Computed values

Within rev-vdW-DF2//r2SCAN+rVV10, the reaction [C5H7O2]* + Mo(cht)(CO)3 → [C5H7O2]Mo(cht)(CO)2* + CO (Mo(cht)(CO)3 = tricarbonyl(cycloheptatriene)molybdenum) at a full inhibitor layer of acetylacetone (enol) (bound by Hacac → C5H7O2* + ½ H2; 3.3 per nm²) on Mo(110) (clean surface) (lateral cell area: 1.54 nm²) (remark: not checked against measurements) is found to have a reaction energy (from the separated reactants to the adsorbed products) of 1.57 eV and a reaction energy (from the separated reactants to the separated products) of 1.58 eV.

Within rev-vdW-DF2, CH3C(C)CHC(C)CH2(ads) → CH3C(C)CHC(C)CH(ads) + H(ads) on the Ru(0001) surface (remark: not checked against measurements) is found to have a reaction energy (each species adsorbed separately) of 0.22 eV.